Q: What does PBE0-D3(BJ)//ωB97X-D3(BJ) give for an intermediate of the gas-phase ligand exchange IrCp(CO)2 + AlH3 → IrH(CO)2 + AlH2Cp (S = 0, new bonds formed and old bonds not yet broken) (remark: not checked against measurements)?
A: The H − H(separated reactants) at 298 K is -70.7 kJ/mol.

Task: estimate the PBE0-D3(BJ)//ωB97X-D3(BJ) result for an intermediate of the gas-phase oxidative addition Rh(C2H4)Cp + H2 → RhH2(C2H4)Cp (singlet, with both the old and the new bonds) (remark: not checked against measurements).
Answer: H − H(separated reactants) at 298 K -106.1 kJ/mol

Q: What does r2SCAN-D4//ωB97X-D3(BJ) give for the pre-reaction complex in the gas-phase reaction of HfCl4 with Si(NH2)4 to give Hf(NHSi(NH2)3)Cl3 and HCl (singlet; second reactant: a molecular model of an amino group; surface modeled: silicon nitride) (remark: not checked against measurements)?
A: The H − H(separated reactants) at 298 K is -148.2 kJ/mol.

Q: What does PBE0-D3(BJ)//ωB97X-D3(BJ) give for the post-reaction complex of the silylation TiF4 + SiH2Cl2 → Ti(SiHCl2)F3 + HF in the gas phase (in the singlet electronic state) (remark: not checked against measurements)?
A: The H − H(separated reactants) at 298 K is 147.8 kJ/mol.

Q: What does PBE0-D3(BJ)//ωB97X-D3(BJ) give for the reactant complex of the gas-phase reaction Si(CH3)3(NHSi(CH3)3) + Si(NH2)(OSiH3)3 → Si(CH3)3(NHSi(OSiH3)3) + Si(CH3)3(NH2) (singlet; second reactant: a molecular model of an amino group on oxide; surface modeled: silicon oxynitride) (remark: not checked against measurements)?
A: The H − H(separated reactants) at 298 K is -35.8 kJ/mol.

Task: estimate the ωB97M-V//ωB97X-D3(BJ) result for an intermediate of the gas-phase oxygen transfer WO3 + CO → WO2 + CO2 (S = 0, new bonds formed and old bonds not yet broken) (remark: not checked against measurements).
Answer: H − H(separated reactants) at 298 K -77.0 kJ/mol

Task: estimate the PW6B95-D3(BJ)//ωB97X-D3(BJ) result for the product complex of the gas-phase abstraction MoH2Cp2 + O → MoHCp2 + OH (triplet) (remark: not checked against measurements).
Answer: H − H(separated reactants) at 298 K -348.4 kJ/mol

Task: estimate the ωB97M-V//ωB97X-D3(BJ) result for an intermediate of the gas-phase oxidative addition Rh(acac)(CO) + SiH2Cl2 → Rh(SiH2Cl)(acac)Cl(CO) (singlet, with both the old and the new bonds; acac: acetylacetonate) (remark: not checked against measurements).
Answer: H − H(separated reactants) at 298 K -85.9 kJ/mol